Calculated properties

gas-phase protolysis Rh(acac)3 + HI → Rh(acac)2I + Hacac, Hacac: acetylacetone (enol), acac: acetylacetonate; transition-state theory with Eckart tunneling on ωB97M-V//ωB97X-D3(BJ) (remark: this method missed its lab check on rates); log10 of the high-pressure-limit rate constant (cm³ molecule⁻¹ s⁻¹) at 100 °C: -24.2; log10 of the high-pressure-limit rate constant (cm³ molecule⁻¹ s⁻¹) at 200 °C: -21.9; log10 of the high-pressure-limit rate constant (cm³ molecule⁻¹ s⁻¹) at 300 °C: -20.4; log10 of the high-pressure-limit rate constant (cm³ molecule⁻¹ s⁻¹) at 400 °C: -19.3
the gas-phase insertion SiH2Cl2 + SiF2 → SiHCl2SiHF2; transition-state theory with Eckart tunneling on CCSD(T)//ωB97X-D3(BJ) (remark: the same calculation in ωB97M-V missed its lab check on rates; may be far slower at low pressure); log10 of the high-pressure-limit rate constant (cm³ molecule⁻¹ s⁻¹) at 100 °C: -30.7; log10 of the high-pressure-limit rate constant (cm³ molecule⁻¹ s⁻¹) at 200 °C: -27.2; log10 of the high-pressure-limit rate constant (cm³ molecule⁻¹ s⁻¹) at 300 °C: -24.9; log10 of the high-pressure-limit rate constant (cm³ molecule⁻¹ s⁻¹) at 400 °C: -23.3